When the (010) surface of orthorhombic RaSrCdSb₂ [Cmc2₁] (9.4 Å thick layer) is calculated with HISS, the ionization energy is 2.71 eV.
When a sheet of In7GaSe5S3 [Pm] (1 layer) is calculated with HSE06+D3(BJ) (remark: doubtful), the electron affinity is 4.05 eV.
When Pb substituting for Sb (site 4 of 5) in BeSb2 [C2/c] (2.08% Pb) is calculated with HSE06 (remark: doubtful), the calculated widest gap near the Fermi level is 0.479 eV and the calculated gap between filled and empty levels is 0.000 eV.
When a neutral missing Cr atom in tetragonal Ba₃CrO₅ [I4/mcm] (supercell size: 36 atoms) is calculated with r2SCAN, the calculated widest gap near the Fermi level is 0.498 eV and the calculated gap between filled and empty levels is 0.086 eV.
When a neutral Sn interstitial in CaLaInSn [F-43m] (32-atom cell) is calculated with r2SCAN, the density of states within about 0.4 eV of the Fermi level is 0.577 states/eV per atom.
When the (110) surface of tetragonal W₄Rh₅Zn [P4/mmm] (3.9 Å thick layer) is calculated with PBEsol, the work function is 4.68 eV.
We ran LDA on the (001) surface of orthorhombic CoGa₂Al₆ [Immm] (6.2 Å thick layer) and found that its work function is 4.50 eV.
When monoclinic SnWMoS₆ [Cm] is calculated with r²SCAN+D3(BJ) (remark: doubtful), the hole mass (harmonic mean over directions) is 1.276 m_e.